formula & space group & system & method & remark & result \\
\hline
ordered W₀.₄Mo₀.₆Se₂ & - & S_Se (site 2 of 5) in a sheet, 1 in 20 & TASK & doubtful & EA 3.63 eV \\
YGe (100) surface & Pnma, orthorhombic & 3.9 Å film & hybrid DFT (HSE06) & - & density of states within about 0.2 eV of the Fermi energy 0.842 states/eV per atom \\
Ba2ZrRhO6 & Fm-3m & - & DFT (r2SCAN) & - & lattice parameter a 8.188 Å \\
Sc2Pt2Ga3Al & Cm & (010) surface, 6.3 Å film & hybrid DFT (HSE06) & - & density of states within about 0.2 eV of the Fermi energy 0.502 states/eV per atom \\